Simulation summary

[r2SCAN+rVV10] film of trigonal magnesium chloride (0001) on gallium selenide (0001) [P-6m2]: work of interfacial separation = 0.213 J m⁻², closest atomic contact across the interface = 3.85 angstrom, potential step due to the interface dipole = -0.0397 eV
[r2SCAN+rVV10 with HSE06 band edges] cubic thorium dioxide (110)/rhombohedral lanthanum aluminate (10-14) heterointerface: ΔEv (ThO2 relative to LaAlO3) = -0.0343 eV, ΔEc (ThO2 relative to LaAlO3) = 0.753 eV
[r2SCAN+rVV10] MoTe3O12 (P-1): shear modulus = 113 GPa, Young modulus = 249 GPa
[HSE06 with spin–orbit coupling] In0.375Ga0.625Sb/AlAs0.125Sb0.875 on In0.125Al0.875Sb(001): ΔEc (AlAs0.125Sb0.875 relative to In0.375Ga0.625Sb) = 0.568 eV, ΔEv (In0.375Ga0.625Sb relative to AlAs0.125Sb0.875) = 0.484 eV, calculated bandgap of In0.375Ga0.625Sb = 0.283 eV, calculated bandgap of AlAs0.125Sb0.875 = 1.34 eV
[r2SCAN+rVV10 with HSE06 band edges] trigonal silver subfluoride (10-10)/trigonal magnesium bromide (0001) contact, coincidence cell 2 (remark: this method failed a lab check: a barrier's change between two metals on one substrate): φBn = 1.98 eV, φBp = 3.48 eV
[r²SCAN] VW3C4 (P6_3/mmc): ρ = 13.47 g/cm3, energy relative to competing phases = 55 meV/atom, cohesive energy (E_coh) = 7.61 eV per atom, total DOS at the Fermi energy = 0.25 per eV per atom
[r2SCAN+rVV10] film of orthorhombic zirconium digermanide (001) on cubic sodium chloride (100), coincidence cell 2: closest atomic contact across the interface = 2.76 angstrom, potential step due to the interface dipole = 1.36 eV
[HSE] cadmium germanium nitride (CdGeN2) (Pna2_1), carriers: electrons (remark: or more): HSE06 minimum direct CB1–CB2 splitting near the CBM = 3 eV
[r2SCAN+rVV10] P4/nmm HfSiS(001) on P4/mmm FePt(001): work of interfacial separation = 2.05 J m⁻², closest atomic contact across the interface = 2.25 angstrom, contact potential difference = 0.170 eV
[r2SCAN+rVV10 with HSE06 band edges] cubic sodium chloride (100)/tetragonal Sm2O2Te(102) heterointerface (remark: 4f levels left out): ΔEv (NaCl relative to Sm2O2Te) = -4.17 eV, ΔEc (NaCl relative to Sm2O2Te) = 0.494 eV
[r²SCAN] Mg2TiIr2 (I4/mmm): energy released on reaction with solid magnesium = 0.01 eV per Mg atom, first-stage gravimetric Mg uptake capacity = 37.5 %
[r2SCAN+rVV10] Nb9Zn3Ga2C4 (P-6m2), partner: Cu(111): interfacial adhesion work W_adh with Cu(111) at the r²SCAN+rVV10 level = 4.20 J m⁻²
[r²SCAN] Na3CuTa4O12 (Pm), (0 1 1) surface (remark: perhaps lowered by a distortion): surface energy γ = 1.28 J m⁻²
[r2SCAN+rVV10] Fm-3m NaF(100) on P4/nmm LaOF(001): work of interfacial separation = 0.448 J m⁻², closest atomic contact across the interface = 2.15 angstrom, potential step due to the interface dipole = -2.41 eV
[r2SCAN+rVV10] film of cubic NdZn(110) on tetragonal zinc fluoride (100): closest atomic contact across the interface = 2.26 angstrom, potential step due to the interface dipole = -1.38 eV
[r2SCAN+rVV10] film of hexagonal trititanium aluminide (0001) on rhombohedral boron subphosphide (0001): closest atomic contact across the interface = 2.31 angstrom, potential step due to the interface dipole = -0.582 eV
[r2SCAN+rVV10 with HSE06 band edges] GaS on SnSe2: ΔEc (GaS relative to SnSe2) = 1.52 eV
[r²SCAN] scandium aluminate perovskite: total magnetic moment per atom = 0.00 Bohr magnetons per atom
[r²SCAN] ZnCr4AsS4 (P3m1), (0001) surface: surface energy γ = 0.63 J m⁻²
[r2SCAN+rVV10 with HSE06 band edges] cubic strontium selenide (100)/tetragonal silver gallium telluride (110) heterointerface: ΔEv (SrSe relative to AgGaTe2) = -1.25 eV, ΔEc (SrSe relative to AgGaTe2) = 0.630 eV
[r2SCAN+rVV10] film of orthorhombic ruthenium diboride (001) on monoclinic gallium oxide (100): closest atomic contact across the interface = 2.13 angstrom, potential step due to the interface dipole = -0.641 eV
[r²SCAN] cadmium contact on cadmium selenide (000-1): energy per unit interface area = 0.302 J m⁻²
[r²SCAN] Ru4Be3Si (P4/mmm), (110) surface: surface energy γ = 2.55 J m⁻²
[r2SCAN+rVV10] film of cubic palladium(100) on cubic niobium carbide (100): work of interfacial separation = 3.26 J m⁻², closest atomic contact across the interface = 2.11 angstrom, contact potential difference = 1.40 eV
[r2SCAN+rVV10] film of cubic barium selenide (100) on cubic indium antimonide (100): work of interfacial separation = 0.568 J m⁻², closest atomic contact across the interface = 2.77 angstrom, potential step due to the interface dipole = -1.39 eV
[r2SCAN+rVV10 with HSE06 band edges] I4/mmm TiH2(101) on Pmc21 AlGaN2(010) [wurtzite (10-10)] (remark: this method failed a lab check: a barrier's change between two metals on one substrate): φBn = 1.84 eV, φBp = 2.55 eV
[r2SCAN+rVV10 with HSE06 band edges] Pnma TiSi(001) on Fm-3m SrS(100), fit 2 (remark: this method failed a lab check: a barrier's change between two metals on one substrate): φBn = 0.964 eV, φBp = 2.45 eV
[r2SCAN+rVV10] film of hexagonal magnesium(10-10) on cubic gallium antimonide (110): closest atomic contact across the interface = 2.64 angstrom, potential step due to the interface dipole = -0.744 eV
[r2SCAN+rVV10] film of cubic yttrium phosphide (100) on cubic indium arsenide (100) (remark: this method failed a lab check: work of separation): work of interfacial separation = 0.661 J m⁻²
[r2SCAN+rVV10 with HSE06 band edges] hexagonal aluminum nitride (11-20)/cubic lithium zinc nitride (110) heterointerface: ΔEv (AlN relative to LiZnN) = -1.44 eV, ΔEc (AlN relative to LiZnN) = 2.31 eV
[r2SCAN+rVV10 with HSE06 band edges] Pnma LaYO3(110) on 6H SiC(0001)B: ΔEv (LaYO3 relative to SiC) = -2.61 eV, ΔEc (LaYO3 relative to SiC) = 0.830 eV
[HSE06 with spin–orbit coupling] interface of Al0.25In0.75As with AlSb0.8125As0.1875 on Al0.25In0.75As(001): ΔEc (AlSb0.8125As0.1875 relative to Al0.25In0.75As) = 0.855 eV, ΔEv (Al0.25In0.75As relative to AlSb0.8125As0.1875) = -0.342 eV, calculated bandgap of Al0.25In0.75As = 0.851 eV, calculated bandgap of AlSb0.8125As0.1875 = 1.36 eV